DFT results

Q: What does r2SCAN+rVV10 give for F-adsorbed W(100) (θ = 20.0 F/nm², initially adsorbate-free surface) (lateral cell area of 0.80 nm²) (remark: a rebuilt layer, which a real surface needn't reach; from a provisional projection; r2SCAN+rVV10's magnetism here may be an artefact)?
A: The mean F-W ICOHP (added F bonded to 2 W) is -3.06 eV and the mean F-W bond order ICOBI (added F bonded to 2 W) is 0.33.